DFT results

## VSnS₃Se [No. 11]
PBE results
near-Fermi-level density of states (DOS, window half-width ≈ 0.4 eV): 0.567 states/eV per atom
spin polarization near the Fermi level: 50.36 %
maximum local spin moment: 1.058 μB